Simulation summary

At the HSE06 level, Cu3P [P63/mmc] shows a calculated band gap of 0.00 eV.